Crystal & System & Functional & Remark & Result \\
\hline
slab model of the monoclinic HfO$_{2}$ (-111) surface (P21/c, free-standing, 5 cation layers) & NH substituted for O on both faces, 4 per face per 44 Å² cell & r2SCAN+rVV10 & not checked against measurements; sensitive to the arrangement of H; the k-mesh can miss a band edge & electron affinity χ (two-surface average) 0.86 eV \\
freestanding Hf$_{0.5}$Zr$_{0.5}$O$_{2}$ membrane with (011) faces and 12 cation layers, derived from the polar oIII polymorph (Pca2_1) & polar axis along c, alternating Hf and Zr planes, clean surfaces & r2SCAN+rVV10 & not checked against measurements; it may have no barrier to the lower form; only metastable; the k-mesh can miss a band edge & electron affinity χ of the positively poled surface, referenced to the bulk conduction band minimum 0.42 eV; E$_{ea}$ relative to the bulk conduction-band edge (negatively polarised face) 3.41 eV \\
freestanding ZrO$_{2}$ membrane with (011) faces and 10 cation layers, derived from the polar oIII polymorph (Pca2_1) & polar axis ∥ c, adsorbate-free & one-shot HSE06 on r2SCAN+rVV10 orbitals and geometries & not checked against measurements; it may have no barrier to the lower form; only metastable; the k-mesh can miss a band edge & electron affinity χ of the positively poled surface, referenced to the bulk conduction band minimum 0.58 eV; E$_{ea}$ relative to the bulk conduction-band edge (negatively polarised face) 2.51 eV \\
a free-standing (110) film of 6 cation layers cut from rutile (P42/mnm) TiO2 & 2×1 cell, bare, doped with 1 Y for Ti and 1 interstitial H per 38 Å² cell, dopants in the middle layers & one-shot HSE06 on r2SCAN+rVV10 orbitals and geometries & not checked against measurements; one-shot gaps come out too wide in this compound; the k-mesh can miss a band edge & electron affinity (E$_{vac}$ − E$_{C}$), higher-E$_{vac}$ face 4.69 eV; electron affinity relative to the lower of the film's two vacuum levels 4.25 eV; calculated band gap (counting any surface states) 3.72 eV \\
a free-standing (110) film of 6 cation layers cut from rutile (P42/mnm) TiO2 & 2×1 cell, bare, doped with 1 Hf for Ti per 38 Å² cell, dopants in the middle layers & one-shot HSE06 on r2SCAN+rVV10 orbitals and geometries & not checked against measurements; one-shot gaps come out too wide in this compound; the k-mesh can miss a band edge & electron affinity (E$_{vac}$ − E$_{C}$), higher-E$_{vac}$ face 4.55 eV; electron affinity relative to the lower of the film's two vacuum levels 4.33 eV; calculated band gap (counting any surface states) 3.85 eV \\
freestanding (110)-oriented rutile TiO$_{2}$ (P42/mnm) film 6 cation layers thick & p(2×1), clean surfaces, 1 substitutional Zn at Ti sites with 1 O vacancy per 38 Å² cell, dopants in the middle of the film & one-shot HSE06 on r2SCAN+rVV10 orbitals and geometries & not checked against measurements; one-shot gaps come out too wide in this compound; the k-mesh can miss a band edge & electron affinity (E$_{vac}$ − E$_{C}$), higher-E$_{vac}$ face 4.67 eV; electron affinity relative to the lower of the film's two vacuum levels 4.37 eV; calculated band gap (counting any surface states) 3.77 eV \\
freestanding (110)-oriented rutile TiO$_{2}$ (P42/mnm) film 6 cation layers thick & p(2×1), clean surfaces, 2 substitutional Gd at Ti sites with 1 O vacancy per 38 Å² cell, dopants in the middle of the film & one-shot HSE06 on r2SCAN+rVV10 orbitals and geometries & not checked against measurements; one-shot gaps come out too wide in this compound; the k-mesh can miss a band edge; 4f levels left out & electron affinity (E$_{vac}$ − E$_{C}$), higher-E$_{vac}$ face 5.00 eV; electron affinity relative to the lower of the film's two vacuum levels 4.26 eV; calculated band gap (counting any surface states) 3.50 eV \\
freestanding (110)-oriented rutile TiO$_{2}$ (P42/mnm) film 6 cation layers thick & 2x1 cell, bare film, Zr-doped at 1 Ti sites, cell area 38 Å², dopants in the 2nd cation layer & one-shot HSE06 on r2SCAN+rVV10 orbitals and geometries & not checked against measurements; one-shot gaps come out too wide in this compound; the k-mesh can miss a band edge & EA (surface nearest the dopants) 4.57 eV; electron affinity E$_{ea}$ of the film face away from the dopants 4.35 eV; calculated band gap (counting any surface states) 3.97 eV \\
freestanding (100)-oriented rutile SnO$_{2}$ (P42/mnm) film 6 cation layers thick & 1 added O per 30 Å² on each face, bound as peroxide, 2×1 supercell & r2SCAN+rVV10 & not checked against measurements; the k-mesh can miss a band edge & E$_{ea}$ relative to the bulk conduction-band edge (mean of both sides) 7.36 eV \\
free-standing wurtzite (P6_3mc) ZnO(0001) slab with 7 cation layers & 2×2 cell, adsorbates: OH⁻ (positive face) and H⁺ (negative face), coverage 2 per 36 Å² on each face & one-shot HSE06 on r2SCAN+rVV10 orbitals and geometries & not checked against measurements; sensitive to the arrangement of H; the k-mesh can miss a band edge & electron affinity χ of the positively poled surface, referenced to the bulk conduction band minimum 2.85 eV; E$_{ea}$ relative to the bulk conduction-band edge (negatively polarised face) 3.27 eV \\